Task: estimate the r²SCAN with spin–orbit coupling result for C₁₀H₁₉NO (P2₁).
Answer: r2SCAN+SOC band gap 5.23 eV

Q: What does r²SCAN with spin–orbit coupling give for SrSn₂F₆ (C2/c)?
A: The r2SCAN+SOC band gap is 3.87 eV.

Task: estimate the r²SCAN with spin–orbit coupling result for C₁₀H₉BrN₄S (P-1).
Answer: r2SCAN+SOC band gap 2.50 eV

Task: estimate the r²SCAN with spin–orbit coupling result for AsBr₅Cl₆ (P-1).
Answer: r2SCAN+SOC band gap 1.09 eV

Q: What does r²SCAN with spin–orbit coupling give for Sb₂F₇ (P2₁/m)?
A: The r2SCAN+SOC band gap is 4.50 eV.

Q: What does r²SCAN with spin–orbit coupling give for AsI (C2/m)?
A: The r2SCAN+SOC band gap is 0.90 eV.

Q: What does r²SCAN with spin–orbit coupling give for YbGeBr₄ (P2/m)?
A: The r2SCAN+SOC band gap is 0.00 eV.

Q: What does r²SCAN with spin–orbit coupling give for C₄H₁₀O₂SSn (Pnma)?
A: The r2SCAN+SOC band gap is 4.43 eV.

Q: What does r²SCAN with spin–orbit coupling give for TlAgTiF₆ (P3)?
A: The r2SCAN+SOC band gap is 3.26 eV.

Q: What does r²SCAN with spin–orbit coupling give for scandium(III) telluride (Sc₂Te₃) (R-3c)?
A: The r2SCAN+SOC band gap is 0.36 eV.

Q: What does r²SCAN with spin–orbit coupling give for K₃BiCd₂O₆ (C2/m)?
A: The r2SCAN+SOC band gap is 1.62 eV.

Q: What does r²SCAN with spin–orbit coupling give for ZrSeS (P2₁/m)?
A: The r2SCAN+SOC band gap is 0.79 eV.
In the lab, ZrSeS (P-3m1) shows a band gap of 1.46 eV (single crystal, n-type, approximate).

Task: estimate the r²SCAN with spin–orbit coupling result for RbLi₂AsS₄ (I-42m).
Answer: r2SCAN+SOC band gap 2.24 eV

Task: estimate the r²SCAN with spin–orbit coupling result for KNa₂AsO₄ (I-42m).
Answer: r2SCAN+SOC band gap 4.39 eV

Q: What does r²SCAN with spin–orbit coupling give for AuAlSe₂ (I-42m)?
A: The r2SCAN+SOC band gap is 2.07 eV.

Q: What does r²SCAN with spin–orbit coupling give for C₂H₈NNaO₆P₂ (P-1)?
A: The r2SCAN+SOC band gap is 6.19 eV.